DFT results

free-standing (111) slab of polar orthorhombic (Pca21) Hf0.5Zr0.5O2 with 5 cation layers, polarization along c, alternating Hf/Zr cation planes, biaxially strained by -1.5%, bare surfaces by r2SCAN+rVV10 (remark: not checked against measurements) -> average Bader charge on the cations of cation plane 1, counting from the surface with positive polarization charge 2.64 e, average Bader charge on the cations of cation plane 2, counting from the surface with positive polarization charge 2.67 e, average Bader charge on the cations of cation plane 3, counting from the surface with positive polarization charge 2.67 e, average Bader charge on the cations of cation plane 4, counting from the surface with positive polarization charge 2.67 e, average Bader charge on the cations of cation plane 5, counting from the surface with positive polarization charge 2.64 e
a free-standing (112) film of 8 cation layers cut from tetragonal (P42/nmc) HfO2, indexed on a 3.6 × 3.6 × 5.2 Å cell, with 5 H2O taken up on each face per 36 Å² cell by r2SCAN+rVV10 (remark: not checked against measurements; the film left that phase as it relaxed, and what it became depends on the search) -> mean Bader charge of the cations in cation layer 1, counted inward from the surface and averaged over the two faces 2.68 e, mean Bader charge of the cations in cation layer 2, counted inward from the surface and averaged over the two faces 2.66 e, mean Bader charge of the cations in cation layer 3, counted inward from the surface and averaged over the two faces 2.66 e, mean Bader charge of the cations in cation layer 4, counted inward from the surface and averaged over the two faces 2.66 e
free-standing (001) slab of polar orthorhombic (Pca21) ZrO2 with 6 cation layers, polar c axis, -3% in-plane biaxial strain, 1 OH⁻ on the P+ face and 1 H⁺ on the P− face per 25 Å² by r2SCAN+rVV10 (remark: not checked against measurements) -> average Bader charge on the cations of cation plane 1, counting from the surface with positive polarization charge 2.63 e, average Bader charge on the cations of cation plane 2, counting from the surface with positive polarization charge 2.67 e, average Bader charge on the cations of cation plane 3, counting from the surface with positive polarization charge 2.68 e, average Bader charge on the cations of cation plane 4, counting from the surface with positive polarization charge 2.67 e, average Bader charge on the cations of cation plane 5, counting from the surface with positive polarization charge 2.67 e, average Bader charge on the cations of cation plane 6, counting from the surface with positive polarization charge 2.63 e